N at the Σ13 (431)[1̄11] symmetric tilt grain boundary in bcc Mo, solute coverage of one atom per 1.01 nm²
functional: PBEsol
remark: only its sign in r2SCAN was checked against measurements
change in ideal work of separation per segregant atom, Rice-Wang thermodynamic model, segregant at its most favourable site on either fracture surface (negative if embrittling): -0.77 eV

Co at the Σ13 (320)[001] symmetric tilt grain boundary in fcc Cu, one solute atom per 0.69 nm²
functional: PBEsol
remark: only its sign in r2SCAN was checked against measurements
Rice-Wang ΔW_sep per solute, no solute migration to a better surface site after cleavage (< 0 embrittling): 0.39 eV

Ta at the symmetric [12̄10] tilt grain boundary with (202̄1) boundary plane in hcp Ru, solute coverage of one atom per 0.72 nm²
functional: r2SCAN
remark: only its sign was checked against measurements; the host has moments that may be an artifact
Rice-Wang ΔW_sep per solute, no solute migration to a better surface site after cleavage (< 0 embrittling): 0.19 eV
W_sep(segregated) − W_sep(clean), as-cleaved solute position: 0.04 J m-2